HSEsol gives the (111) surface of Sc6Ga2N (space group Fm-3m) (10.0 Å film) (remark: doubtful: it includes the strain energy of another functional's geometry) a surface energy per unit area of 1.4 J m-2. LDA gives δ′-dititanium nitride a DOS near EF (about ±0.4 eV) of 0.495 states/eV per atom. r2SCAN predicts that the (001) surface of FeCoNi (space group Pnma) (3.7 Å film) has a magnetization M of 2.0 Bohr magnetons per atom. r2SCAN+SOC predicts that the (100) surface of HfZrCN (space group I-4m2) (6.9 Å film) (remark: doubtful: it includes the strain energy of another functional's geometry) has a surface energy per unit area of 1.7 J m-2. HSE06 gives P_S (site 2 of 2) in Rb2Ag2GeS4 (space group C2/c, no. 15) (1 in 16) a lattice parameter along the a axis of 7.717 Å, a unit-cell edge length b of 22.56 Å, a c lattice constant of 6.404 Å, a mean dopant-site bond length (CN = 2) of 2.365 Å and a per-atom volume change ΔV/V0 of 0.570 %. PBEsol predicts that intermetallic Pt3Ag5 (space group Cmmm, no. 65) has a DOS near EF (about ±0.4 eV) of 0.545 states/eV per atom, a Hill shear modulus of 44.59 GPa, an isotropic Young's modulus in the Voigt–Reuss–Hill (VRH) scheme of 123.0 GPa, an isotropic Poisson ratio (VRH) of 0.379, a polycrystalline P-wave velocity of 3.953 km/s and a vt (polycrystal) of 1.743 km/s. PET-OMat-S (machine-learned potential) gives the (11-20) surface of HfZr3Sb2P2 (space group P3m1) (7.6 Å film) a surface energy per unit area of 1.4 J m-2. SCAN gives a (11-20)-oriented KIBr2 surface (space group R-3m, no. 166) (7.9 Å film) a VBM depth below vacuum of 5.9 eV. HSE06 predicts that a (100)-oriented HCdOF surface (space group Pmn2_1, no. 31) (12.1 Å film) has a VBM depth below vacuum of 7.4 eV. HSE06 gives a (010)-oriented intermetallic AgCu5 surface (space group Cmmm, no. 65) (16.4 Å film) (remark: doubtful) a DOS near EF (about ±0.2 eV) of 0.316 states/eV per atom. PBEsol predicts that Pb_V in zircon-type yttrium orthovanadate (1 in 6) has a substitutional energy of 9.5 eV. PBEsol predicts that Si_Ni^{0} in scandium nickel silicide ScNi2Si (space group P6_3/mmc, no. 194) (32-atom cell, from the pure elements) has an E_form of 0.3 eV. r2SCAN predicts that B substituting for N (next to 3 Hf and 3 Zr) in Hf2Zr2VN5 (space group R-3m) (1 in 20) has a DOS near EF (about ±0.4 eV) of 0.388 states/eV per atom, a spin polarisation near the Fermi level of 32.58 %, a total spin moment per cell of 8.767 Bohr magnetons and a maximum site-projected spin moment of 1.921 Bohr magnetons. PBEsol+D3 gives Cu_Sn in 4H-tin disulfide (1 in 8) (remark: doubtful: the moment doesn't fit the electron count, so bands are partly filled on this k-mesh) a total spin moment per cell of 0.811 Bohr magnetons and a maximum site-projected spin moment of 0.173 Bohr magnetons. r2SCAN predicts that a (001)-oriented intermetallic Sc3Zr2Co2 surface (space group C2/m, no. 12) (14.9 Å film) has a surface energy per unit area of 1.5 J m-2. HSE06 gives the (110) surface of sodium silver carbide NaAgC2 (space group P4/mmm, no. 123) (7.9 Å film) a mean nearest-neighbour distance of 1.803 Å, a geometric slab thickness excluding atomic radii of 5.499 Å and a shortest interatomic distance of 1.237 Å. r2SCAN gives Hf substituting for Zr in ZrPdSi (space group Pnma) (1 in 8) a substitutional energy of 0.2 eV. SG4 predicts that Pd4Au3Al (space group Fmmm) has a calculated energy band gap of 0.0 eV. PET-OMat-S (machine-learned potential) gives the (100) surface of Ti2PtNi2 (space group P4/mbm) (13.4 Å film) a surface energy per unit area of 2.1 J m-2. HISS gives the (11-20) surface of RaGaAs (space group P3m1) (6.5 Å film) a calculated direct gap Eg,dir of 0.984 eV. MGGAC gives the platinum palladium germanide PtPdGe (space group P4/nmm, no. 129) a DOS near EF (about ±0.4 eV) of 0.209 states/eV per atom. r2SCAN predicts that Cr_V in intermetallic V2W (space group Fd-3m, no. 227) (1 in 16) has a substitutional energy of 0.4 eV. PET-MAD-S 1.6 (machine-learned potential) gives intermetallic V3Mo2 (space group R-3m, no. 166) a bulk modulus K of 176 GPa. PBEsol gives a (010)-oriented Rb2H2Te surface (space group C2/c, no. 15) (11.8 Å film) a VBM depth below vacuum of 3.6 eV. PET-OMAD-S (machine-learned potential) predicts that S_i^{0} in potassium silver vanadium sulfide K2AgVS4 (space group C2/c, no. 15) (32-atom cell, from the pure elements) has an E_form of 0.8 eV. PBEsol gives Fe_Mn in manganese cobalt selenide MnCo3Se4 (space group P-43m, no. 215) (1 in 4) a DOS near EF (about ±0.4 eV) of 0.916 states/eV per atom, a spin polarisation near the Fermi level of -6.50 % and a maximum site-projected spin moment of 1.154 Bohr magnetons. LDA predicts that Pb_Al in gallium aluminum antimonide Ga2AlSb3 (space group P31m, no. 157) (1 in 6) (remark: doubtful: it includes the strain energy of another functional's geometry) has a substitutional energy of 1.1 eV. rVV10 predicts that a freestanding sheet of TaW2S4Se2 (space group Cm, no. 8) (1 layer) has a cleavage energy Ecl of 0.5 J m-2. HSE12 predicts that a (110)-oriented Cs2In2As2O surface (space group C2/m, no. 12) (12.1 Å film) has a conduction band minimum below the vacuum level of 2.0 eV. HSE06 predicts that Li_Mg (13-fold site) in intermetallic Mg3Sc4Cu (space group P4/mmm, no. 123) (1 in 12) (remark: doubtful: it includes the strain energy of another functional's geometry) has a substitutional energy of 0.5 eV. r2SCAN predicts that the rubidium lithium rhodium fluoride RbLiRhF6 (space group P312, no. 149) has a magnetization M of 0.1 Bohr magnetons per atom. HSEsol+SOC predicts that a sheet of Bi3InSb2Te9 (space group Cm) (2 layers) (remark: doubtful) has a conduction band minimum below the vacuum level of 5.0 eV.